Simulation summary

formula	space group	system	functional	remark	result
elementary step SiCl₃F* → SiCl₂F* + Cl* on the Si-terminated ZrSi₂(021) surface, axes c < a < b	-	-	harmonic transition-state theory on optB88-vdW//rev-vdW-DF2	the same calculation in rev-vdW-DF2 missed its lab check on barriers; DFT didn't follow the whole path	log10 k_fwd (s⁻¹) at 200 °C 9.4; log10 k_fwd (s⁻¹) at 300 °C 9.9; log10 k_fwd (s⁻¹) at 400 °C 10.2; log10 k_b (s⁻¹ per site, unit coverages) at 300 °C -2.9; reactive sticking coefficient at 300 °C (log10) -2.6
BP (space group F-43m) doped with Si to 1.3×10²¹ cm⁻³ (3.12% substitution of B)	-	periodic array of neutral dopants, at the undoped r2SCAN lattice, no spin-orbit coupling	LAK on r²SCAN geometries	not checked against measurements	Fermi level position above the CBM (pristine host, same electron density, compensating jellium) 0.297 eV
vapor-phase conversion of IrCl(CO)₃ and SiH₃ into Ir(CO)₃ and SiH₃Cl by an abstraction mechanism	-	-	ωB97M-V//ωB97X-D3(BJ)	this method missed its lab check on transition metals' reaction enthalpies; strong spin-orbit coupling is left out	Δ_rH(298 K) -70.5 kJ/mol; molar Gibbs energy change on reaction at 100 °C and a pressure of 1 bar -73.9 kJ/mol; molar Gibbs energy change on reaction at 200 °C and a pressure of 1 bar -75.0 kJ/mol; molar Gibbs energy change on reaction at 300 °C and a pressure of 1 bar -76.1 kJ/mol; molar Gibbs energy change on reaction at 400 °C and a pressure of 1 bar -77.1 kJ/mol
the reaction cyclo[C(O)CCH2CHCHCHCHCH]* → cyclo[C(O)CCH2CHCHCCHCH]* + H* on Rh(100)	-	-	optB88-vdW//rev-vdW-DF2	the same calculation in rev-vdW-DF2 missed its lab check	activation barrier relative to the adsorbed reactant 0.52 eV
OH-terminated α-cristobalite SiO₂(101) with 4.9 single Si-OH groups per nm²	-	band of the O-H stretch of OH bonded to Si (one mode per cell) at the reacting site before the step O-MoOCl3* + NH3 → O-MoOCl2(NH2)* + HCl (earlier: MoOCl4 binds at O-H and loses Cl as HCl), 1.6 nm² cell	rev-vdW-DF2	such values missed their lab check in r2SCAN+rVV10	ω_harm 3677 cm^-1
cubic yttrium oxide	-	hafnium-vacancy pair (Hf_Y–V_Y), charge -1, spin 1/2, on the Y site with 6 O at a mean 2.28 Å and the Y site with 6 O at a mean 2.28 Å, about C1 symmetry, nucleus: O with 3 Y at 2.28 to 2.40 Å, with the most spin	PBEsol on HSE06 geometries	this charge is never the stable one	Fermi contact hyperfine coupling a_iso of ¹⁷O -19.8 MHz; anisotropic ¹⁷O hyperfine coupling constant b (A∥ = a + 2b) -87.0 MHz; e²qQ/h for ¹⁷O -10.5 MHz; site spin magnetisation (Voronoi-cell integration) 0.617 electrons
amorphous gallium-zinc oxide (1:5 Ga:Zn)	-	Zn atom (bonded to 5 O at 1.99 to 2.25 Å), defect-free, quenched sample 3	r2SCAN	such values missed their lab check; a learned potential made the glass	zinc-67 quadrupolar coupling C_Q 25.0 MHz; η_Q 0.34
aminated monoclinic HfO₂(001) bearing 3.8 μ-NH₂ and 3.8 μ-OH per nm²	-	band of the Hf-Cl stretch of Cl bonded to Hf (the lower in wavenumber of 2 such; one mode per cell) at the reacting site after the step N-H* + HfCl4 → N-HfCl3* + HCl, 1.1 nm² cell	PBEsol	such values missed their lab check in r2SCAN+rVV10; the product may have lower forms; less sure, as it couples to atoms that were held	ω_harm 318 cm^-1
a single Co adatom on Mo(211)	-	-	transition-state theory on RPBE with r²SCAN+rVV10's prefactor	the same calculation in r2SCAN+rVV10 missed its lab check on barriers; functionals disagree on its spin	hopping rate per path in the easiest direction at 25 °C 33000 s⁻¹; hopping rate per path in the easiest direction at 100 °C 1.3e+06 s⁻¹; hopping rate per path in the easiest direction at 250 °C 7.8e+07 s⁻¹; hopping rate per path in the easiest direction at 400 °C 7.7e+08 s⁻¹
amorphous indium gallium zinc oxide with an atomic ratio of In:Ga:Zn = 3:2:1	-	O atom (bonded to 2 In and 1 Ga; 3.08 Å from the defect) at interstitial H (charge +1; as a hydroxyl; nearest metals Ga at 2.4 Å, In at 2.5 Å, In at 2.8 Å, In at 2.9 Å and In at 3.0 Å)	HSE06 on r²SCAN geometries	such values missed their lab check; a learned potential made the glass	C_Q(¹⁷O) 5.59 MHz
MgZnO₂ (Pmc21) with 12.5% of the Mg sites occupied by Sb (2.6×10²¹ cm⁻³)	-	ordered alloy, periodic array of neutral dopants, at the undoped r2SCAN lattice, site symmetry m, no spin-orbit coupling	LAK on r²SCAN geometries	not checked against measurements; the host is distorted throughout the cell; another form is close in energy, and other methods may prefer it	doping-induced shift of the lowest level of the split valence band edge (minority spin) -0.219 eV; minority-spin spectral weight of the lowest level of the split valence band edge 17 %; doping-induced shift of the second-lowest level of the split valence band edge (minority spin) 0.035 eV; 2nd-lowest E_v sublevel spectral weight (minority spin) 61 %
zinc blende boron nitride	-	carbon-vacancy pair (C_B–V_B), charge 0, spin 1, about Cs symmetry	r²SCAN on HSE06 geometries	-	total boron spin population -0.05 electrons; total carbon spin population 0.00 electrons; total nitrogen spin population 2.05 electrons
cubic purple plague	Fm-3m	palladium diffusion via vacancies, on Al's site, paired with a vacancy of Al	r2SCAN	not checked against measurements	binding energy of the solute–vacancy pair (positive values mean binding) 0.55 eV
gaseous NiBr2	-	name: nickel dibromide	G0W0@ωB97X-D3(BJ)//ωB97X-D3(BJ)	not checked against measurements	BE of occupied level 7 (levels counted from the highest, degeneracies grouped) 12.4 eV; BE of occupied level 8 (levels counted from the highest, degeneracies grouped) 13.2 eV; BE of occupied level 9 (levels counted from the highest, degeneracies grouped) 14.5 eV; BE of occupied level 10 (levels counted from the highest, degeneracies grouped) 14.5 eV; BE of occupied level 11 (levels counted from the highest, degeneracies grouped) 15.5 eV; BE of occupied level 12 (levels counted from the highest, degeneracies grouped) 15.7 eV
gas-phase protolysis Cu(acac)2 + HN(CH3)2 → Cu(N(CH3)2)(acac) + Hacac	-	Hacac: acetylacetone (enol), acac: acetylacetonate	ωB97M-V//ωB97X-D3(BJ)	this method missed its lab check on activation energies; the saddle lies below the separated products	activation enthalpy ΔH‡ at 298 K for the doublet pathway from isolated reactants 73.7 kJ/mol
oxygen vacancy (V_O) in amorphous indium gallium zinc oxide with In:Ga:Zn = 1:4:1	-	174-atom sample no. 4	HSE06 (relaxed in HSE06) + transition-state theory with r²SCAN prefactors	a learned potential made the glass; not checked against measurements	log10 of the pre-exponential factor of the diffusion coefficient in cm²/s, q = +2, from 100 to 400 °C -1.1
gas-phase ligand-exchange reaction HfI₄ + In(CH₃)₃ → Hf(CH₃)I₃ + In(CH₃)₂I	-	-	ωB97X-D3(BJ)	-	Hf–I interatomic distance for the bond that reacts in the first reactant 2.64 Å; Mayer bond order of the reacting Hf-I bond in the first reactant 1.26; Hirshfeld charge of Hf in the first reactant 0.39 e; second reactant's reacting In–C bond length 2.15 Å; second-reactant Mayer bond order for the In–C bond that undergoes reaction 1.03; Hirshfeld atomic charge q(In) in the second reactant 0.60 e
reaction SiH₂(CH₃)₂ + H₂O → SiH(OH)(CH₃)₂ + H₂ in aqueous solution	-	undissociated molecules at 1 mol/L in pure water, no explicit solvent	LC-ωPBE-D3(BJ)/SMD//B3LYP-D4	checked against only a few measurements	reaction free energy at 25 °C -68.9 kJ/mol
amorphous indium-gallium oxide (1:2 In:Ga)	-	O atom (bonded to 1 In and 2 Ga; 2.88 Å from the defect) at interstitial H (charge -1; as H on metal; nearest metals Ga at 1.7 Å, In at 2.1 Å, Ga at 2.5 Å, Ga at 3.1 Å and Ga at 3.4 Å)	r2SCAN	such values missed their lab check; a learned potential made the glass; usually not the lowest form at this charge	C_Q(¹⁷O) 5.44 MHz; η_Q 0.31
wurtzite AlN	P63mc	Mn on Al's site, net spin 4 μB at charge 0 and 5 μB at charge -1	DD-r²SCAN	such values missed their lab check	free-to-bound emission linewidth at 0 K (electron capture in charge state 0) 0.63 eV; free-to-bound emission linewidth at 0 K (hole capture in charge state -1) 0.56 eV
the reaction HCO* → CH* + O* on Ir(100)	-	-	harmonic transition-state theory on RPBE//rev-vdW-DF2	-	log10 k_fwd (s⁻¹) at 200 °C 6.5; log10 k_fwd (s⁻¹) at 300 °C 7.7; log10 k_fwd (s⁻¹) at 400 °C 8.5; log10 k_b (s⁻¹ per site, unit coverages) at 300 °C 4.4
gas-phase abstraction Nb((CH3)3CN)(N(CH3)2)3 + OH → Nb((CH3)3CN)(CH3NCH2)(N(CH3)2)2 + H2O	-	-	PBE0-D3(BJ)//ωB97X-D3(BJ)	the same calculation in ωB97M-V missed its lab check on transition metals' reaction enthalpies	Δ_rH(298 K) -121.4 kJ/mol
bare Si(100), with buckled dimers (p(2×2))	-	C atom (bonded to N and 2 C; one of 2 alike) of intact adsorbed benzotriazole, coverage 0.85 per nm²	r²SCAN ΔSCF on r²SCAN+rVV10 geometries	not checked against measurements	initial-state part of the C 1s shift (relative to C bonded to N and 2 C in gaseous benzotriazole, a mean over 2 such atoms) 1.81 eV
amorphous indium-gallium oxide (1:1 In:Ga)	-	O atom (bonded to 2 In and 1 Ga; 3.57 Å from the defect) at an O vacancy (charge +2; the missing O was bonded to 3 In and 1 Ga; nearest metals In at 2.0 Å, In at 2.1 Å, Ga at 2.3 Å, In at 2.5 Å and Ga at 3.3 Å)	r2SCAN	not checked against measurements; a learned potential made the glass; without the cell's charged background, about 0.2 eV higher per unit of positive charge; with the core hole its sign may differ	O 1s BE shift (initial state only) vs. mean O BE of the defect-free film -0.31 eV; ΔE_B(O 1s, initial state) with respect to the same site in the defect-free cell -0.01 eV